1. hexagonal La2O2S (P-3m1), -1.2% biaxial strain in the (10-10) plane: DFT (PBE) reciprocal of the direction-averaged inverse hole effective mass 1.600 m_e, strain energy per atom 3.084 meV atom⁻¹, mean in-plane stress (negative in compression) -2.069 GPa
2. indium yttrium aluminum nitride (InYAl₂N₄) (P4̄2m): DFT (PBEsol) reciprocal of the direction-averaged inverse hole effective mass 1.339 m_e, polycrystalline shear modulus in the Voigt-Reuss-Hill approximation 54.84 GPa, polycrystalline Young's modulus (Hill) 147.2 GPa, elastic stiffness c11 196.9 GPa, elastic stiffness c12 130.6 GPa
3. copper indium bromide (CuInBr₄) (C2/m): GLLB-SC (remark: doubtful) reciprocal of the direction-averaged inverse hole effective mass 1.685 m_e
4. Al₃AsSb₂ (P3m1), biaxially strained by -3% in the (101̄0) plane: DFT (PBEsol) (remark: doubtful: the gap is so narrow that the bands may be inverted) reciprocal of the direction-averaged inverse hole effective mass 0.190 m_e
5. ZnCdSeTe (Pmm2), under uniaxial strain of -2% in the [010] direction: PBE+D3(BJ) reciprocal of the direction-averaged inverse hole effective mass 0.177 m_e
6. Pd₃P₂S₈ (palladium thiophosphate) (P3̄m1), under uniaxial strain of -3% in the [11̄00] direction: GLLB-SC reciprocal of the direction-averaged inverse hole effective mass 1.458 m_e
7. ordered Sc₀.₅Ga₀.₅N (P3m1): DFT (PBEsol) reciprocal of the direction-averaged inverse hole effective mass 2.375 m_e
8. t-zirconium(IV) oxide: optB88-vdW (remark: doubtful) reciprocal of the direction-averaged inverse hole effective mass 1.555 m_e